Simulation summary

AFQMC on cohesion (with the RPA's size correction) run on TlMgF₃ (Pm-3m) finished: E_coh (AFQMC) = 4.336 eV/atom, relative correlation contribution to the cohesive energy = 30 %
AFQMC on cohesion (with the RPA's size correction) run on Cs₂TeSe₄ (C2/m) finished: E_coh (AFQMC) = 2.796 eV/atom, relative correlation contribution to the cohesive energy = 59 %
AFQMC on cohesion (with the RPA's size correction) run on chalcopyrite CdGeP2 (I-42d) finished: E_coh (AFQMC) = 3.197 eV/atom, relative correlation contribution to the cohesive energy = 54 %
AFQMC on cohesion (with the RPA's size correction) run on Na2Sn(BO3)2 (R-3) finished: E_coh (AFQMC) = 5.45 eV/atom, relative correlation contribution to the cohesive energy = 32 %
AFQMC on cohesion (with the RPA's size correction) run on LiZnN (F-43m) finished: E_coh (AFQMC) = 3.01 eV/atom, relative correlation contribution to the cohesive energy = 54 %
AFQMC on cohesion (with the RPA's size correction) run on calcite-type AlBO3 (R-3c) finished: E_coh (AFQMC) = 6.60 eV/atom, relative correlation contribution to the cohesive energy = 28 %
AFQMC on cohesion (with the RPA's size correction) run on BaZrN2 (P4/nmm) finished: E_coh (AFQMC) = 5.87 eV/atom, relative correlation contribution to the cohesive energy = 43 %
AFQMC on cohesion (with the RPA's size correction) run on CuGaSiSe4 (I-4) finished: E_coh (AFQMC) = 3.689 eV/atom, relative correlation contribution to the cohesive energy = 47 %